Simulation summary

Crystal; System; Theory; Remark; Segregation energy ΔE_seg with respect to the slab's middle layers (negative values favour segregation) [eV per Ti]
a free-standing (001) film of 6 cation layers cut from monoclinic (P21/c) HfO2; 2×1 cell, bare, doped with 1 Ti for Hf per 53 Å² cell, dopants in the second cation layer; LDA on r2SCAN+rVV10 geometries; the same calculation in r2SCAN+rVV10 missed its lab check; -0.133
substrate-free Hf0.5Zr0.5O2 film 6 cation layers thick, cut parallel to the (-111) plane of the monoclinic P21/c crystal; Hf and Zr in alternate planes, bare, doped with 1 Ti for Hf per 44 Å² cell, dopants in the second cation layer; r2SCAN+rVV10; this method missed its lab check; 0.023